First-principles data

Al4AuPdY2 (Amm2) by SCAN+rVV10 (remark: doubtful: it includes the strain energy of another functional's geometry) → enthalpy of formation -0.94 eV atom⁻¹
AgIn (Pmma) by vdW-DF2 → mean density of states in a window of roughly ±0.4 eV centred on EF 0.305 states/eV per atom
ScAuSi (P-6m2) by PBEsol (remark: doubtful: the average over energy may be far from the value at the Fermi level itself, and can even change the other way) → mean density of states in a window of roughly ±0.4 eV centred on EF 0.370 states/eV per atom
PtRh2V(100) surface (Ama2), 4.3 Å film by r2SCAN → mean NN distance 2.445 Å, slab thickness d between the centres of the outermost atoms 2.263 Å, smallest interatomic separation 2.404 Å
CrAuTe2 (R-3m) by HSE06 → maximum spin magnetic moment on a single atom 3.365 μB
ZrTl2Cl4Br2 (C2/m), S dopant on a Br site (S_Br), 1 in 8 by LDA → total spin magnetic moment of the cell 1 μB, maximum spin magnetic moment on a single atom 0.826 μB
GaFe3Ta2(10-10) surface (P63/mmc), 8.3 Å film by PBEsol+DMFT → highest long-lived on-site d-electron moment in the paramagnetic (PM) phase 2.094 μB, largest equal-time local magnetic moment of any d shell 2.461 μB
Ni6Pd2Fe (C2/m) by PET-OMat-S (machine-learned potential) → average volume per atom 12.0 Å^3/atom
Pd3Co5 (I4/mmm) by HSE06 (remark: doubtful: it includes the strain energy of another functional's geometry) → enthalpy of formation -0.16 eV atom⁻¹
Ga4AuRh3La2 (P-4m2), neutral interstitial O atom (O_i), 30-atom cell, from the pure elements by SevenNet-0 (machine-learned potential) → energy of formation -1.80 eV
Ga8Pd6Mg(0001) surface (R-3), 10.3 Å film by PBEsol → γ_surf 1.24 J m-2
CdPt2Ca2, (010) film, about 9 Å thick, with Au for the outermost Pt by BLYP (remark: doubtful) → mean density of states in a window of roughly ±0.2 eV centred on EF 0.508 states/eV per atom